formula	space group	case	theory	remark	result	experiment
ZrTa2Nb3	P4/mmm	(1 1 0) surface, film 9.3 angstroms in thickness	AM05	-	density of states within about 0.2 eV of the Fermi level 1.411 states/eV per atom	-
Ti2Al2Hf2C5	R-3m	O substituting for C (O_C) (5-fold site), 1/15 substitution	GAM	doubtful: it includes the strain energy of another functional's geometry	substitution energy -4.26 eV	-
CuGeSiP3	Cm	-	PET-OMAD-S (machine-learned potential)	-	lowest optical phonon at the zone centre (negative if imaginary) 88.64 cm⁻¹	-
SrAgCu	P-6m2	(11-20) surface, film 13.4 angstroms in thickness	r²SCAN	-	surface energy 0.82 J/m2	-
Mo3Se4	R-3	-	optB88-vdW	-	computed widest gap near the Fermi level 1.134 eV; computed gap between filled and empty levels 0.024 eV	band gap 0 eV (Chevrel phase, a metal, no gap)
AlB5P5As	Pm	-	r²SCAN	-	lattice constant a 5.835 Å; lattice constant b 3.320 Å; lattice constant c 8.259 Å	-
CrAlSe3	P21/m	-	rVV10	-	shear modulus (Hill average) 14.53 GPa; Young's modulus (Hill average) 37.62 GPa; largest spin moment on one atom 2.936 μB; Poisson's ratio (Hill average) 0.294	-
CaBi2O4	R-3m	-	LDA	-	hole mass (harmonic mean over directions) 1.606 m_e; elastic constant C11 140.2 GPa; elastic constant C12 118.0 GPa; elastic constant C13 34.32 GPa; elastic constant C33 64.38 GPa	-
Ir3Zn7	C2/m	(1 0 0) surface, film 6.7 angstroms in thickness	BEEF-vdW	-	density of states within about 0.2 eV of the Fermi level 0.391 states/eV per atom	-
KFeS3	R-3m	-	PBEsol	-	volume 20.8 Å³/atom	-
Ga2Al2NP3	P3m1	C substituting for P (next to 1 Al and 3 Ga), 16.7% C	r²SCAN	-	lattice constant a 3.556 Å; lattice constant c 12.13 Å; mean distance from the doped site to its 4 nearest neighbours 2.072 Å; change in volume per atom -6.558 %	-
MgCd3SSe3	Cm	(0 1 0) surface, film 4.2 angstroms in thickness	PBEsol+D3(BJ)	-	electron affinity 3.55 eV	-
CaAlSiN3	P21	neutral Si vacancy defect (Vac_Si), 36-atom cell, chemical potentials of the pure elements	r²SCAN	-	formation energy 11.57 eV	-
MgSc4RuGa2	R-3m	neutral Sc vacancy (14-fold site), 32-atom cell	MS0	-	density of states within about 0.4 eV of the Fermi level 0.462 states/eV per atom	-
Ta4FeCo	I422	(1 0 0) surface, film 12.1 angstroms in thickness	vdW-DF2	-	density of states within about 0.2 eV of the Fermi level 1.107 states/eV per atom	-
Sc2S2Se	Immm	(1 0 0) surface, film 7.4 angstroms in thickness	rev-vdW-DF2	doubtful: it includes the strain energy of another functional's geometry	surface energy 1.03 J/m2	-